α-cristobalite SiO2(101) with 4.9 single silanols per nm², band of the Hf-N stretch of NH bonded to C and Hf (one mode per cell) at the reacting site after the step O-HfCl3* + MeNH2 → O-HfCl2(NHMe)* + HCl (earlier: HfCl4 binds at O-H and loses Cl as HCl), 1.6 nm² cell by DFT-PBEsol (remark: another conformer than in r2SCAN+rVV10; the product may have lower forms) → average interatomic distance in the bonds that stretch 2.058 Å
AlN [P63mc], ordered alloy with B on 1 of 8 Al sites, wurtzite structure, neutral Al7BN8 cell of symmetry P3m1, in tension along [0001], other stresses relaxed by DFT-r2SCAN (remark: the structure may change to another form before the highest stress) → transverse strain ε⊥ orthogonal to [21̄1̄0] and the load under an applied tensile strain of 14.4% -1.6 %, transverse strain ε⊥ orthogonal to [21̄1̄0] and the load under an applied tensile strain of 14.7% -1.7 %, transverse strain ε⊥ orthogonal to [21̄1̄0] and the load under an applied tensile strain of 15.3% -1.7 %, transverse strain ε⊥ orthogonal to [21̄1̄0] and the load under an applied tensile strain of 16.6% -1.7 %, transverse strain ε⊥ orthogonal to [21̄1̄0] and the load under an applied tensile strain of 17.8% -1.7 %, transverse strain ε⊥ orthogonal to [21̄1̄0] and the load under an applied tensile strain of 18.4% -1.7 %
TiB2 [P6/mmm], Hf migration by the vacancy mechanism, on Ti's site, paired with a vacancy of Ti by optB86b-vdW on r2SCAN geometries (remark: the same calculation in r2SCAN missed its lab check; may not be converged with the cell's size) → diffusion activation energy at constant vacancy concentration 6.45 eV
In at the coincidence interface of Cu(111) with two sheets of graphene, one solute atom per 0.66 nm², matched at 12:13 surface cells, rotated by 16.1°, graphene strained by -1.5% and -1.5% by r2SCAN+rVV10 (remark: the same calculation in r2SCAN missed its lab check; an idealized interface, with no sites tried inside the graphene) → Rice-Wang cohesion enhancement per segregant atom on the graphene fracture face (negative values indicate embrittlement) 2.56 eV, ΔW_sep per area, solute on the graphene fracture surface 0.62 J m⁻²
bare Si₀.₅Ge₀.₅(100) slab with surface dimers buckled in a p(2 × 2) pattern, F atom (in F5W; bonded to W; F-W 1.86 Å) of reacted WF6 (split into F5W (on Ge and Si) and F (on Si)), coverage 0.82 per nm² by r2SCAN ΔSCF on r2SCAN+rVV10 geometries (remark: not checked against measurements; one random arrangement of the alloy; other products may be lower; less sure, as electrons probably drifted into a level that the hole pulls down) → ΔBE(F 1s) vs. F bonded to W in WF₆(g) -3.89 eV, F 1s core-level shift minus its initial-state part, relative to F bonded to W in gas-phase WF₆ -2.61 eV
F⁻-induced Si–N bond scission in SiF₃-NHSiH₃ (a cluster representing silicon nitride) in water, 4 further explicit waters, etchant at 1 mol/L, an alternative to the lowest path found, associative path by r2SCAN-D4/SMD//B3LYP-D4 (remark: this method missed its lab check; ωB97M-V's Si-N barriers are far below those from measured etch rates) → activation free energy at 25 °C (largest rise from the reactants or any earlier minimum) 34.9 kJ/mol
clean (111) surface of iridium, N atom (bonded to 2 C and Al, and to Ir of the surface; one of 2 alike) of intact adsorbed Al(NMe2)3, coverage 0.98 per nm² by PBEsol ΔSCF on r2SCAN+rVV10 geometries (remark: not checked against measurements) → core-level N 1s binding-energy shift (relative to N bonded to 2 C and Al in gaseous Al(NMe2)3, after adding the adsorbate-free surface's work function) 0.54 eV
amorphous InGaZnO4, reaction Zn-O + H2 → Zn-H + H-O of one molecule with one Zn-O bond, at one 1.99 Å bond picked for a low product, with the attacked Zn bonded to 4 O, and the leaving O to 1 Ga, 1 Zn and 1 In at angles of 100° and 116° to the bond by PBE0-D3(BJ) on r2SCAN+rVV10 geometries (remark: the same calculation in r2SCAN+rVV10 missed its lab check on reaction energies; a learned potential made the glass; other bonds change too; the search is unsure in glasses with a metal; reducing the cations instead may be far more favourable; includes a lasting rearrangement of the glass) → ΔE_rxn (vs. free molecule + empty glass, negative = favourable) -0.36 eV
monoclinic hafnium oxide, Sc atom occupying a Hf lattice site complexed with a Ta atom occupying a Hf lattice site, charge -1, spin 1/2, about C1 symmetry, nucleus: O with 1 Ta at 2.02 Å and 2 Hf at 2.07 to 2.12 Å, 2.02 Å from the atom with the most spin by DFT-HSE06 (remark: the sign means little, as η is near 1) → quadrupolar coupling constant χ of oxygen-17 -1.59 MHz, quadrupolar asymmetry parameter ηQ 0.90
bare tetragonal SrTiO3(001), SrO-ended, ordered monolayer of the phosphonic acid C4H11O3P (R-PO(OH)2 → RPO3H* + H*, R = butyl, H* on a surface anion), 2.2 molecules per nm², 2 per cell by BEEF-vdW on rev-vdW-DF2 geometries (remark: this kind of calculation missed its lab check; such changes were mostly too negative; protons moved, so the layer isn't quite the equation's product; includes a rearrangement of the surface) → coating-induced vacuum level shift without band bending 2.00 eV
cubic yttrium oxide [Ia3̄, cubic], Ca atom occupying an Y lattice site complexed with a Ca atom occupying an Y lattice site, in its lowest form at each charge by DD-r2SCAN (remark: the pair may not be bound; not checked against measurements) → ΔV_rel (q = -2, EF = EV) 6.9 Å³, Ω_rel for q = -2 with EF at the conduction-band minimum -2.5 Å³, lowest (most negative or least positive) strain derivative of the formation energy among defect orientations, (001) biaxial tension, charge state -2, Fermi level at the valence band maximum -71 meV/%, upper bound over defect orientations of the formation energy change per unit tensile biaxial strain in the (001) plane, charge -2, Fermi level at VBM -65 meV/%, minimum ∂E_form/∂ε over orientations, uniaxial tension along [110] with lateral relaxation, charge state -2, Fermi level at Ev -33 meV/%, max ∂E_form/∂ε for [110] uniaxial stress, tension positive, maximum taken over orientations, charge state q = -2, εF = VBM -21 meV/%
wurtzite GaN [P63mc], Tc on Ga's site, charge 0, atom: Ga with 4 N at 1.95 to 1.98 Å, 5.0 Å from the defect by r2SCAN ΔSCF (remark: such values missed their lab check, which had only other elements) → binding-energy shift of the Ga 2p photoemission peak from its position in the defect-free material 0.08 eV, initial-state Ga 2p binding-energy shift with respect to the pristine crystal 0.09 eV, screening contribution to the Ga 2p binding-energy shift with respect to the pristine crystal -0.01 eV
As-doped layered hexagonal Al₀.₆₇Sc₀.₃₃N, held flat, with As on 8.33% of anion sites, stress-free, one quasi-random Al32Sc16N44As4 cell by DFT-r2SCAN (remark: not checked against measurements) → energy relative to the wurtzite phase 217.3 meV per formula unit
reaction Ni(iPr-amd)2* → Ni(CH3CH(CH2)NC(CH3)NCH(CH3)CH3)(iPr-amd)* + H* on Al/Ni-terminated NiAl(110) precovered with 8.5 H per nm², 1.64 nm² cell, iPr-amd: N,N'-diisopropylacetamidinate by r2SCAN+rVV10//rev-vdW-DF2 (remark: the same calculation in rev-vdW-DF2 missed its lab check on clean surfaces' barriers; the barrier may be too low, as DFT didn't follow the whole path; the clean surface was searched harder than the layer) → transition-state destabilization relative to the clean surface, both energies referenced to the gas (positive = less stable) 1.01 eV
niobium disilicide (NbSi₂) [P6₂22, hexagonal], Ag diffusion via vacancies, on Nb's site, paired with a vacancy of Nb, rich limits set by the pure elements or spontaneous vacancies, ignoring other compounds by RPBE on r2SCAN geometries (remark: the same calculation in r2SCAN missed its lab check; an upper bound; diffusion in real samples may be far faster) → Q with thermal equilibrium vacancies (Nb-rich limit) 7.97 eV, Q with thermal equilibrium vacancies (Si-rich limit) 6.39 eV
purple plague (AuAl₂) [Fm3̄m, cubic], vanadium atom occupying an Au lattice site, rich limits set by the pure elements or spontaneous vacancies, ignoring other compounds by DFT-r2SCAN (remark: not checked against measurements) → V impurity formation energy in the Au-rich limit, referenced to bulk V 3.30 eV, V impurity formation energy in the Al-rich limit, referenced to bulk V 1.85 eV